First-principles data

LiBaBi [P-6m2] / GGA-PBEsol / heat of formation: -0.82 eV atom⁻¹
TaWS2Se2 [P-6m2] / DFT-LDA / mean density of states in a window of roughly ±0.4 eV centred on EF: 0.375 states/eV per atom
ZrSi2 [Fddd], neutral N interstitial, 36 atoms per supercell / r²SCAN / mean density of states in a window of roughly ±0.4 eV centred on EF: 0.298 states/eV per atom
TiPtSi2 [Pmn21] / GGA-PBE / mean density of states in a window of roughly ±0.2 eV centred on EF: 0.374 states/eV per atom
ordered CdS0.2Se0.8 [R3m] / SevenNet-l3i5 (machine-learned potential) / volume: 29.2 Å³/atom
BC8 C, Ga substitutional, substituted fraction x = 1/32 / GGA-PBEsol / energy of substitution: 6.32 eV
InCu3O2(100) surface [P2], d_slab = 13.7 Å / GGA-PBE / mean NN distance: 1.935 Å / minimum atomic pair distance r_min: 1.830 Å
Mg2GeSiN4 [Pc], Ga at the Si position, substituted fraction x = 1/4 / GGA-PBE / unit cell dimension a: 5.153 Å / b-axis length: 6.601 Å / c-axis length: 5.489 Å / mean distance between the dopant and its 4 nearest neighbours: 1.949 Å / relative change in volume per atom: 2.096 %